Calculated properties

With HSE06 hybrid DFT, we obtain for LaSc3Lu4S12 in Pm (remark: doubtful: it includes the strain energy of another functional's geometry) a formation energy referenced to the Pnma phases of LaLuS3 and ScLuS3 of 12.56 meV per atom.